Computed values

At the vdW-DF3-opt2 level, a Ga_i^{0} center in defect stannite zinc gallium selenide [I-42m] (relative to the pure elements, supercell of 35 atoms) (remark: doubtful: it includes the strain energy of another functional's geometry) shows a ΔEf of 2.3 eV. According to r²SCAN, Al4In2N5As [P1] has an average distance from Al to its 3 nearest neighbors of 1.918 angstrom. At the LDA level, a (001)-oriented film of SnAg4Se5 (ca. 8 Å thick, outermost tin exchanged for titanium) shows an average DOS within approximately ±0.2 eV of the Fermi level of 0.451 states/eV per atom. According to HSE06, orthorhombic silver aluminum selenide [Pna21] has a direction-averaged hole mass mh (harmonic mean) of 0.537 m_0. According to r²SCAN, a neutral Rb-on-Ag antisite in RbAg2FeV2O8 [P-3] (42-atom cell, from the pure elements) (remark: not the ground state) has a ΔEf of -2.1 eV. At the LDA level, Ga5PAs2Sb2 [I-4m2] shows a computed energy separation between the highest filled and lowest empty states of 0.000 eV. According to MACE-MPA-0 (machine-learned potential), monoclinic HgZn3Se4 [Cm] has a formation energy of -0.6 eV per atom. At the r²SCAN level, the (010) surface of Zr2Ta2MoC5 [Imm2] (4.5 Å film) shows a workfunction of 3.0 eV. At the LDA level, a Mg_In center (2-fold site) in monoclinic Bi2SnIn2 [C2/m] (sublattice concentration 1/12) shows a ΔE_sub of -0.2 eV. At the HSE06 level, orthorhombic iron(II) selenate [Pmn21] (remark: not the ground state) shows a computed band gap of 2.8 eV. At the HSE06 level, the (11-20) surface of BaSr2Cu [R-3m] (8.7 Å film) shows a computed band gap of 0.0 eV. At the optPBE-vdW level, orthorhombic MoTaTi2S8 [Imm2] (remark: doubtful: it includes the strain energy of another functional's geometry) shows a formation energy of -1.2 eV per atom. At the r²SCAN level, a Ni_Ti center in GdFeO3-type lanthanum titanium trioxide (sublattice concentration 1/8) shows a spin polarisation near the Fermi level of 36.88 %, a net magnetic moment of the simulation cell (spin only) of 5.77 μ_B and a largest local magnetic moment (spin contribution) of 1.654 μ_B. At the rev-vdW-DF2 level, an Ag_Pd^{0} center in rhombohedral AgPd2La3 [R-3c] (24-atom supercell) shows an average DOS within approximately ±0.4 eV of the Fermi level of 0.934 states/eV per atom. At the PBEsol+DMFT level, triclinic CrAlCa2F10 [P-1] shows a largest screened d-shell local moment in the paramagnetic phase of 2.935 μ_B and a maximum instantaneous local moment of a d shell of 3.015 μ_B. According to optB88-vdW, the (010) surface of Ti2VSi2Ge [Cmmm] (4.3 Å film) (remark: doubtful: it includes the strain energy of another functional's geometry) has a surface energy of 1.2 J m⁻². At the HSE06 level, a Zr_Ga^{0} center (11-fold site) in tetragonal Ga5MnZr [P4/mmm] (28-atom supercell) shows an average DOS within approximately ±0.4 eV of the Fermi level of 0.310 states/eV per atom, a spin polarisation near the Fermi level of -6.81 %, a net magnetic moment of the simulation cell (spin only) of 10.03 μ_B and a largest local magnetic moment (spin contribution) of 3.429 μ_B. According to r2SCAN+D3(BJ)-ATM, a Hg_Tl center in rhombohedral GaTlF6 [R-3] (sublattice concentration 1/4) has a net magnetic moment of the simulation cell (spin only) of 1 μ_B and a largest local magnetic moment (spin contribution) of 0.307 μ_B. According to HSE06, monoclinic SnZrCa2PN3 [Pm] (remark: doubtful: it includes the strain energy of another functional's geometry) has a mixing energy relative to Ca2ZrSnN4 and Ca2ZrSnP4 in the P2/m structure of 181.1 meV/atom. At the HSE06 level, a Lu_La center in rhombohedral FeLa2LiO6 [R-3] (sublattice concentration 1/8) (remark: not the ground state) shows an a of 5.447 angstrom, a c-axis length of 13.02 angstrom, a mean distance between the dopant and its 9 nearest neighbours of 2.555 angstrom and a volumetric strain based on volume per atom of -0.269 %. At the r2SCAN+rVV10 level, a Nb_i^{0} center in trigonal Sn7Nb10 [P-31m] (Sn-rich limit, 34-atom supercell) shows a ΔEf of 0.5 eV. At the optB88-vdW level, the (110) cubic IrV3 surface [Fm-3m] (film 4.2 angstroms in thickness) (remark: doubtful: it includes the strain energy of another functional's geometry) shows a surface energy of 2.9 J m⁻². According to r²SCAN, SrAu2ZnSn [I-4m2] has an average DOS within approximately ±0.4 eV of the Fermi level of 0.426 states/eV per atom. At the r²SCAN level, the (11-20) hexagonal GaZnMg surface [P-6m2] (film 6.5 angstroms in thickness) shows an average DOS within approximately ±0.2 eV of the Fermi level of 0.327 states/eV per atom. According to PBEsol, a (110)-oriented film of Ni4CoFe5 (~8 Å slab cut parallel to {310} of the tetragonal parent structure, with Pd occupying the outermost Fe sites) has an average DOS within approximately ±0.2 eV of the Fermi level of 0.938 states/eV per atom, a spin polarisation near the Fermi level of -59.50 % and a largest local magnetic moment (spin contribution) of 2.897 μ_B. At the HSE06 level, the (100) tetragonal CdLiCsTe2 surface [I-4m2] (film 6.9 angstroms in thickness) shows a nearest-neighbor distance averaged over all atoms of 2.940 angstrom, a separation of the film's two opposite outermost atomic planes of 5.011 angstrom and a min. internuclear distance of 2.608 angstrom. At the r²SCAN level, orthorhombic Al6Pd4Nb3Hf3 [Amm2] shows a formation energy of -0.4 eV per atom. According to LDA, the (111) cubic Fe3Ge surface [Pm-3m] (film 8.3 angstroms in thickness) (remark: doubtful: it includes the strain energy of another functional's geometry) has a surface energy of 2.0 J m⁻². At the PBEsol level, a Te_Br center in tetragonal Cu2BeBr4 [I-42m] (sublattice concentration 1/20) shows a net magnetic moment of the simulation cell (spin only) of 1 μ_B and a largest local magnetic moment (spin contribution) of 0.197 μ_B. According to r²SCAN, orthorhombic CoTi3 [Cmcm] has an a of 2.889 angstrom, a unit cell dimension b of 10.01 angstrom and a c-axis length of 8.469 angstrom. According to r²SCAN, a Va_Sb^{0} center in orthorhombic AlIn3As2Sb2 [Amm2] (32-atom supercell) has an average nearest-neighbor outward relaxation at the defect site of -0.216 angstrom and a largest atomic shift in the host crystal of 0.630 angstrom. According to SOGGA, the (110) surface of Y2ZrSb3 [I4/mmm] (12.0 Å film) has an average DOS within approximately ±0.2 eV of the Fermi level of 0.341 states/eV per atom.